PBEsol run on hexagonal TiAl(112̄0) slab (P6̄m2), 8.5 Å film finished: density of states within about 0.2 eV of the Fermi energy = 0.912 states/eV per atom
PBE run on tetragonal LaCo₂As₂ (I4/mmm) finished: density of states within about 0.2 eV of the Fermi energy = 0.602 states/eV per atom, spin polarization near EF = 2.62 %, maximum atom-resolved spin moment = 0.802 μB
PBEsol run on monoclinic PtNiCu₂(010) slab (Cm), 4.0 Å film finished: density of states within about 0.2 eV of the Fermi energy = 0.929 states/eV per atom, maximum atom-resolved spin moment = 0.699 μB
PBEsol run on Pt2Mo-type MoNi2 (Immm), (110) surface, 10.5 Å film finished: density of states within about 0.2 eV of the Fermi energy = 0.856 states/eV per atom
PBE run on hexagonal Lu(0001) slab (P6₃/mmc), 5.5 Å film finished: density of states within about 0.2 eV of the Fermi energy = 2.782 states/eV per atom
PBE run on PtCuSn2 (Pnnm), (010) surface, 7.0 Å film finished: density of states within about 0.2 eV of the Fermi energy = 0.494 states/eV per atom
PBE run on rutile WO₂(001) slab, 6.8 Å film finished: density of states within about 0.2 eV of the Fermi energy = 0.169 states/eV per atom
PBE run on tetragonal ZrAgZnC₂(100) slab (I4̄m2), 8.1 Å film finished: density of states within about 0.2 eV of the Fermi energy = 0.297 states/eV per atom
WC run on rhombohedral Ti₃N₂(0001) slab (R3̄c), 9.5 Å film finished: density of states within about 0.2 eV of the Fermi energy = 0.861 states/eV per atom
r2SCAN run on tetragonal SnSi₄C₃Ge₂(100) slab (I4̄m2), 6.9 Å film finished: density of states within about 0.2 eV of the Fermi energy = 0.209 states/eV per atom
PBEsol run on tetragonal PtAu(110) slab (P4/mmm), 12.1 Å film (remark: doubtful: the k-mesh, or the interpolation on it, may be too coarse) finished: density of states within about 0.2 eV of the Fermi energy = 0.969 states/eV per atom
PBEsol run on tetragonal CuAuSn (I4/mmm) finished: density of states within about 0.2 eV of the Fermi energy = 0.298 states/eV per atom
PBEsol run on Zr, film, in (0001) orientation,, about 13 Å thick, with Sc for the outermost Zr finished: density of states within about 0.2 eV of the Fermi energy = 1.239 states/eV per atom
PBE run on monoclinic Si₄C₃Ge (Cm) finished: density of states within about 0.2 eV of the Fermi energy = 0.136 states/eV per atom
PBEsol run on CrTaO4 (Cmmm), (010) surface, 9.8 Å film finished: density of states within about 0.2 eV of the Fermi energy = 0.173 states/eV per atom, spin polarization near EF = 99.75 %, maximum atom-resolved spin moment = 2.797 μB
PBE run on delta-WN(112̄0) slab (P6̄m2), 8.6 Å film finished: density of states within about 0.2 eV of the Fermi energy = 0.546 states/eV per atom